| Crystal | Symmetry | Case | Functional | Remark | Result |
|---|---|---|---|---|---|
| β-N4Si3 | P63/m | interstitial Ir atom (Ir(i)), charge -2, spin 1/2, about C3h symmetry, nucleus: N with 3 Si at 1.73 to 1.79 Å, 2.57 Å from the atom with the most spin, mean of 3 alike | PBEsol on HSE06 geometries | this charge is never the stable one | ¹⁴N isotropic hyperfine coupling constant 9.80 MHz; ¹⁴N anisotropic hyperfine constant b (A∥ = a + 2b) 3.74 MHz; ¹⁴N nuclear quadrupole coupling constant -1.20 MHz; site spin magnetisation (Voronoi-cell integration) 0.071 electrons |
| the reaction HCOOH* → HCOO* + H* on Mo(110) precovered with 1.7 (CH3)3CN per nm² | - | 1.75 nm² cell | optB88-vdW//rev-vdW-DF2 | not checked against measurements | reaction energy with each species adsorbed separately -1.24 eV |
| CCCCC adsorbed on Al/Cu-terminated θ-CuAl2(101) | - | - | rev-vdW-DF2 | the surface itself rearranges | minimum adsorbate–surface C–Al distance 1.94 angstrom; minimum adsorbate–surface C–Cu distance 2.12 angstrom; maximum C-C bond length within the adsorbate 1.38 angstrom |
| OZn | - | Zn-site Sb (Sb(Zn)), overall spin moment 0 μB when the defect charge is +3, 1 μB when it is +2, metastable arrangement when it is +3 | HISS | one charge is never the lowest (negative U); from an extrapolated curve; such barriers missed their lab check, and real ones can be far lower | classical electron capture barrier at charge +3 from the configuration coordinate diagram 0.13 eV; Marcus barrier for electron capture in charge state +3 0.06 eV; Marcus-theory energy barrier to hole capture, initial charge +2 0.19 eV |
| monoclinic O2Zr | P21/c | Y–Nb defect pair (Y(Zr)–Nb(Zr)), charge +1, spin 1/2, about C1 symmetry, nucleus: O with 2 Zr at 2.17 to 2.19 Å and 1 Y at 2.36 Å, with the most spin | PBEsol on HSE06 geometries | - | ¹⁷O A_iso -17.6 MHz; electron–nuclear dipolar coupling constant T for ¹⁷O (A∥ = A_iso + 2T) -71.9 MHz; nuclear quadrupole coupling constant of ¹⁷O -8.23 MHz; site spin magnetisation (Voronoi-cell integration) 0.498 electrons |
| clean GaAs(110) slab | - | band of the torsion of CH3 bonded to N (one mode per cell) at the reacting site after the step SiMe3(NMe2) → SiMe3* + NMe2*, simulation cell of 1.4 nm² | rev-vdW-DF2 | not checked against measurements; the product may have lower forms | IR band intensity per simulation cell (electric field along the surface normal) 0.4 km/mol |
| cubic AlRh | Pm-3m | vacancy-assisted Mn migration, on the Rh sublattice, in a pair with one Rh vacancy | PBEsol on r²SCAN geometries | not checked against measurements; an upper bound; activation energies built on it missed their lab check | activation energy for migration in three dimensions 3.34 eV; peak energy of the highest impurity–vacancy exchange step, measured from the most strongly bound impurity–vacancy pair 3.20 eV |
| clean silicon (001) surface with a 2×1 reconstruction | - | reaction Si4H10(g) → Si2H5* + Si2H5* (dissociative adsorption; the two halves go to the two atoms of one dimer) at whichever two nearby dimer atoms give the lowest path (bare Si and bare Si), surface supercell of 2.36 nm² | r²SCAN+rVV10 | this method missed its lab check on barriers | E_a from the adsorbed state 0.40 eV; transition state energy with respect to the isolated reactants -0.58 eV; energy barrier of the reverse step 2.31 eV; overall reaction barrier, maximum energy rise from any state to a subsequent state 0.40 eV |
| amorphous In-Ga-Zn-O (In:Ga:Zn = 2:1:3) | - | O atom (bonded to 1 In and 2 Zn at 1.86 to 2.09 Å), defect-free, melt-quenched sample 3 | LAK on r²SCAN geometries | such values missed their lab check; a learned potential made the glass | C_Q (e²qQ/h) of ¹⁷O 3.45 MHz |
| InGaZnO4 (space group R3m) with 4% W substitution on the Ga sublattice (4.9×10²⁰ cm⁻³) | - | Ga and Zn in different layers, q = 0 dopant with periodic images, r2SCAN lattice of the undoped host, site point group 3m, no SOC | r2SCAN | not checked against measurements; another form is close in energy, and other methods may prefer it | E_F − E_C (undoped host with the same number of electrons in jellium) 0.789 eV |
| single Au adatom at an A step (with a square microfacet) of Pd(111) | - | - | transition-state theory on r²SCAN+rVV10 with PBEsol's prefactor | this method missed its lab check on barriers; the slab's magnetism may be an artefact; only a scale, as the barrier is under 3 kT | terrace site-to-site jump frequency per path at 250 °C 7.3e+10 s⁻¹; terrace site-to-site jump frequency per path at 400 °C 1.4e+11 s⁻¹ |
| monoclinic HfO2 | P21/c | Mg on Hf's site next to Y on Hf's site, charge 0, spin 1/2, about C1 symmetry, nucleus: O with 1 O at 1.32 Å, 1 Hf at 2.26 Å and 1 Y at 2.39 Å, 1.32 Å from the atom with the most spin | DD-PBE0 on HSE06 geometries | the sign means little, as η is near 1 | nuclear quadrupole coupling constant of ¹⁷O -14.6 MHz |
| alpha-quartz O2Si | - | K–C defect pair (K(i)–C(O)), charge 0, spin 1/2, about C1 symmetry, nucleus: Si with 3 O at 1.60 to 1.64 Å and 1 C at 1.84 Å, 1.84 Å from the atom with the most spin | HSE06 | - | site spin magnetisation (Voronoi-cell integration) 0.012 electrons; net s-electron spin within the atom's projector augmented-wave sphere -0.005 electrons; N_p↑ − N_p↓ in the atom's PAW sphere -0.005 electrons; d-projected spin magnetization within the atom's PAW sphere 0.006 electrons |
| gaseous NbCl5(SMe2) | - | name: pentachloro(dimethyl sulfide)niobium | r²SCAN-D4//ωB97X-D3(BJ) | not checked against measurements; DFT may falsely share the charge between the ion's pieces | IE_ad (cation made up of loosely associated fragments) 8.54 eV |
| adsorbed SiH2I2 on a NiSi(111) surface terminated by nickel and silicon and already carrying 1.9 acetylacetonate ligands per square nanometer | - | 1.54 nm² cell, acac: acetylacetonate | RPBE//rev-vdW-DF2 | the same calculation in rev-vdW-DF2 missed its lab check on clean surfaces | E_ads (negative if bound) 0.42 eV |
| bilayer of a-Al2O3 on top of a-SiO2 | - | O vacancy with added 2 F (charge 0; 0.2 Å into the amorphous Al2O3 from the interface; nearest its centre are F at 0.9 Å, Si at 1.6 Å and F at 1.7 Å) in a stack | PBEsol on HSE06 geometries | atoms' shifts narrowly missed their lab check; one small model of the interface | defect-induced Si 2p core-level binding-energy shift without final-state effects, for an individual atom 1.6 Å from the defect centre 1.19 eV; defect-induced O 1s core-level binding-energy shift without final-state effects, for an individual atom 2.3 Å from the defect centre 0.01 eV; defect-induced O 1s core-level binding-energy shift without final-state effects, for an individual atom 2.4 Å from the defect centre 0.10 eV; defect-induced Al 2p core-level binding-energy shift without final-state effects, for an individual atom 2.5 Å from the defect centre 1.17 eV; defect-induced O 1s core-level binding-energy shift without final-state effects, for an individual atom 2.8 Å from the defect centre 0.28 eV; defect-induced O 1s core-level binding-energy shift without final-state effects, for an individual atom 2.9 Å from the defect centre 0.29 eV |